| formula | symmetry | case | method | result |
|---|---|---|---|---|
| LiVF3 | R-3 | biaxially strained by +0.5% in the (0001) plane | PBEsol | lattice constant a 4.853 Å; lattice constant c 15.01 Å; density 3.739 g/cm³; mean distance to the nearest neighbour 1.935 Å; shortest distance from Li to its first shell of neighbours 1.904 Å; longest distance from Li to its first shell of neighbours 2.129 Å |
| Ga2AlSb3 | Imm2 | - | PBEsol | lattice constant a 4.342 Å; lattice constant b 13.01 Å; lattice constant c 6.122 Å; density 5.106 g/cm³; mean distance to the nearest neighbour 2.650 Å; shortest distance from Al to its first shell of neighbours 2.664 Å |
| InNaO | P4/mmm | biaxially strained by +1.5% in the (110) plane | PBEsol | lattice constant a 3.357 Å; lattice constant c 4.512 Å; density 5.024 g/cm³; mean distance to the nearest neighbour 2.286 Å; shortest distance from Na to its first shell of neighbours 2.345 Å; longest distance from Na to its first shell of neighbours 2.402 Å |
| PdNi | R-3m | under uniaxial strain of -1.5% in the [11-20] direction | PBE | lattice constant a 2.700 Å; lattice constant c 12.75 Å; density 10.34 g/cm³; mean distance to the nearest neighbour 2.630 Å; shortest distance from Pd to its first shell of neighbours 2.630 Å; longest distance from Pd to its first shell of neighbours 2.700 Å |